At the r2SCAN level, Ag6AsPS6 (R3) shows a hole mass (harmonic mean over directions) of 0.567 m_e.